According to PBE+D3, Cl at the Se position (next to 1 Bi and 2 Sb) in a sheet of BiSbSe$_{2}$Te (1 in 8) (remark: doubtful: the moment doesn't fit the electron count, so bands are partly filled on this k-mesh) has a total magnetic moment per cell of 0.562 μ_B and a maximum local spin moment of 0.076 μ_B.

According to optB86b-vdW, a neutral Al vacancy (site 2 of 3) in YAl$_{3}$O$_{6}$ (R3, rhombohedral) (40-atom cell) has a total magnetic moment per cell of 3 μ_B and a maximum local spin moment of 0.317 μ_B.

According to DFT (LDA), S substituting for Cl in matlockite (PbFCl) (P4/nmm) (1 in 8) has a total magnetic moment per cell of 1 μ_B and a maximum local spin moment of 0.843 μ_B.

At the HSEsol level, Te at the I position in Na$_{3}$Cl$_{2}$I (P-3m1, trigonal) (under +2.4% of biaxial strain in the (0001) plane (on the ordered crystal's own axes), 1 in 4) (remark: doubtful) shows a total magnetic moment per cell of 1 μ_B.